Calculated properties

compound, space group, case, experiment, method, remark, result
trigonal TaTiS3Se, P3m1, -, -, r²SCAN+rVV10, -, density 5.581 g/cm³; mean distance to the nearest neighbour 2.461 Å; lattice constant a 3.416 Å; lattice constant c 11.89 Å; mean distance from the Ti site to its 6 nearest neighbours 2.472 Å
HfRh2Co, P4/mmm, -, -, PBEsol, -, volume 14.0 Å³/atom
Mo2Au, Fmmm, -, -, vdW-DF-cx, -, density of states within about 0.4 eV of the Fermi level 0.752 states/eV per atom
FePd2Pt, P4/mmm, -, -, HSE06, -, density of states within about 0.4 eV of the Fermi level 0.399 states/eV per atom; spin polarisation near the Fermi level -39.52 %; largest spin moment on one atom 3.830 μB; energy of mixing from FePt3 and FePd3 in the Pm-3m structure -1.894 meV/atom
cubic intermetallic ZrPtSn, F-43m, -, -, DSH, -, theoretical band gap 1.07 eV
rhombohedral cadmium zinc sulfide (CdZn6S7), R3m, -, -, PBEsol, -, electron effective mass 0.16 m_e
trigonal Ga3N2As, P3m1, -2% biaxial strain in the (10-10) plane, -, HSEsol, -, theoretical band gap 0.00 eV
hexagonal intermetallic WPt5, P-62m, -, -, HSE06, -, theoretical band gap 0.00 eV
fluorite CaF2, -, -, "electronic permittivity = 2.036 (extrapolated from visible refractive index, refractive index dispersion), refractive index = 1.4 (average value); CaF2 (Fm-3m): size of the birefringence = 0.0025 (evaporated film, from columnar microstructure, optic axis normal to film)", LDA, -, mean electronic relative permittivity 2.359; long-wavelength refractive index (mean over directions) 1.536; birefringence (extraordinary less ordinary index) 0.000
cubic intermetallic LuNi4Au, F-43m, -, -, r2SCAN, -, density of states within about 0.2 eV of the Fermi level 0.923 states/eV per atom
CrPt2Ni2, C2/m, -, -, r2SCAN, not the ground state, mean distance from the Cr site to its 12 nearest neighbours 2.654 Å
tetragonal intermetallic Ti3Au, I4/mmm, on the lattice of Ti3Cu, -, optB88-vdW, doubtful, mean Fermi velocity 1.913 10⁵ m/s